* SiGe (space group C2/c, #15): r²SCAN+rVV10 density of states N(E) averaged over approximately EF ± 0.2 eV 0.088 states/eV per atom
* Ni₂CoSi₆ (space group P3̄m1, #164), (101̄0) surface plane, 6.6 Å film: r2SCAN meta-GGA density of states N(E) averaged over approximately EF ± 0.2 eV 0.494 states/eV per atom
* Ga2NP (space group Pmn21), (100) surface, 7.0 Å film: DFT-LDA ionisation energy 5.83 eV
* cubic zinc sulphide, Se replacing S, 1 in 16: r2SCAN meta-GGA length of lattice vector a 5.406 Å, average bond length at the dopant site (4 nearest neighbors) 2.427 Å, relative change in volume per atom 0.954 %
* Ga₅P₂As₃ (space group Imm2, #44): PET-OMAD-S+D3(BJ) (machine-learned potential) ΔHf -0.31 eV/atom
* Al₄GaIn₃P₆As₂ (space group Cm, #8): GFN1-xTB (tight binding) V/N 23.2 Å3/atom
* MoW (space group Cmmm, #65): DFT (PBEsol) (remark: doubtful: it includes the strain energy of another functional's geometry) ΔHf 0.01 eV/atom
* SnSi₂CGe₂ (space group Imm2, #44), (010) surface plane, 5.8 Å film: DFT (PBEsol) specific surface energy 1.03 J/m^2
* indium bismuthide (InBi) (space group P4/nmm, #129), (001) surface plane, 19.6 Å film: DFT (PBEsol) calculated VBM–CBM gap 0.00 eV
* Sn₂CuAu (space group P6̄m2, #187): DFT (PBEsol) length of lattice vector a 4.231 Å, unit cell dimension c 10.51 Å, crystal density 10.15 g/cm3, mean distance to the closest neighbouring atom 2.636 Å, shortest nearest-neighbor distance 2.433 Å
* Nb₄CN₂ (space group I4/mmm, #139), (100) surface plane, 6.6 Å film: DFT (PBE) mean distance to the closest neighbouring atom 2.127 Å, separation of the film's two opposite outermost atomic planes 4.777 Å, shortest nearest-neighbor distance 2.073 Å
* silver selenide (Ag₂Se) (space group Cmcm, #63), (100) surface plane, 9.0 Å film: DFT-LDA specific surface energy 0.32 J/m^2
* CoVSi (space group F4̄3m, #216): DFT-LDA calculated largest energy gap near the Fermi level 0.487 eV, calculated E_LUMO − E_HOMO 0.487 eV
* GaInSe₂ (space group P3̄m1, #164), 2D sheet, 2 layers: PBE+D3(BJ) energy of cleavage 0.31 J/m^2
* SnGeSi4 (space group Cm), (010) surface, 8.0 Å film, hydrogen-capped: HSE06 hybrid DFT ionisation energy 5.12 eV
* NbTa₂K₃O₉ (space group P4/mmm, #123), neutral antisite Nb on the Ta sublattice, 30-atom cell, from the pure elements: DFT-LDA (remark: doubtful: it includes the strain energy of another functional's geometry) formation energy 0.59 eV
* Si2CGe (space group Pmn21), (100) surface, 11.7 Å film: DFT (PBEsol) (remark: doubtful) work function 4.77 eV
* zabuyelite (lithium carbonate) (space group C2/c, #15), (001) surface plane, 8.7 Å film: PET-OMat-S (machine-learned potential) specific surface energy 0.17 J/m^2
* tin monoxide (SnO) (space group Pmn2₁, #31), 2D sheet, 3 layers: SCAN directionally averaged hole effective mass (harmonic mean) 2.295 m0
* SnSi₅C₆ (space group Cm, #8): DFT (PBEsol) static k value 11.2
* MoWN₂ (space group P3m1, #156), (112̄0) surface plane, 4.4 Å film: r2SCAN meta-GGA density of states N(E) averaged over approximately EF ± 0.2 eV 0.414 states/eV per atom
* NbHfO₄ (space group P4̄m2, #115), neutral antisite Hf on the Nb sublattice, 24-atom cell: DFT (PBE) mean radial shift ⟨Δr⟩ of the defect's first neighbours (negative if inward) 0.088 Å, maximum host-atom displacement 0.118 Å
* calcite-type sodium nitrate, neutral missing N atom, 30-atom cell, from the pure elements: r²SCAN+D3(BJ)-ATM (remark: doubtful: it includes the strain energy of another functional's geometry) formation energy 3.02 eV
* SnPb₄S₂Se₃ (space group R3̄m, #166), (112̄0) surface plane, 8.6 Å film: DFT (PBE) specific surface energy 0.23 J/m^2
* Mo₂SeTe₃ (space group P3m1, #156), Bi replacing Te (site 6 of 6), 1 in 18: DFT (PBEsol) calculated largest energy gap near the Fermi level 0.298 eV, calculated E_LUMO − E_HOMO 0.000 eV
* hafnium titanate (HfTiO₄) (space group Pmc2₁, #26): r2SCAN meta-GGA length of lattice vector a 3.861 Å, unit-cell edge length b 9.329 Å, unit cell dimension c 6.136 Å
* Ti₃CN₂ (space group P3̄m1, #164), (101̄0) surface plane, 5.2 Å film: DFT (PBE) specific surface energy 2.98 J/m^2
* TiGeO₄ (space group P4̄2₁m, #113): HSE06 hybrid DFT calculated smallest valence-to-conduction band gap at the same k-point 3.254 eV
* B31 nickel monosilicide, (100) surface plane, 10.2 Å film: SevenNet-0 (machine-learned potential) specific surface energy 1.68 J/m^2
* CuAuSn, (001) film, about 13 Å thick ({001} on the underlying tetragonal axes), with Pb for the outermost Sn: r2SCAN meta-GGA (remark: doubtful) density of states N(E) averaged over approximately EF ± 0.2 eV 0.406 states/eV per atom
* GeSi₃C (space group Cm, #8), (010) surface plane, 5.3 Å film: DFT (PBEsol) specific surface energy 1.37 J/m^2
* CdMg₂ (space group Cmcm, #63), (001) surface plane, 10.1 Å film: DFT (PBE) work function 3.80 eV